| Compound | Space group | Method | Remark | Computed electronic band gap [eV] |
|---|---|---|---|---|
| SrCaScTaO6 | Pc | HSE06 hybrid DFT | - | 5.34 |
| Hf4As8O27 | P1 | HSE06 hybrid DFT | - | 4.90 |
| Li2Mg3Hg3SiS9 | Cm | r2SCAN meta-GGA | - | 1.98 |
| K2B3N4H | P2_1/c | HSE06 hybrid DFT | - | 3.27 |
| NaGeSi2BO8 | P-1 | HSE06 hybrid DFT | - | 6.37 |
| Rb3Al2H3F6 | P63/m | HSE06 hybrid DFT | - | 5.11 |
| Cs4CdSb4As10 | C2 | r2SCAN+rVV10 | - | 1.25 |
| Nd6Y6B5I49 | C2 | r2SCAN meta-GGA | 4f levels left out | 3.04 |
| Rb4NaVWO4F8 | Cm | HSE06 hybrid DFT | - | 4.68 |
| sodium calcium orthosilicate | P2_13 | r2SCAN meta-GGA | - | 4.15 |
| InGaTeO6 | P42nm | HSE06 hybrid DFT | - | 2.72 |
| Li2Ba2AsP | Pmmn | HSE06 hybrid DFT | - | 1.61 |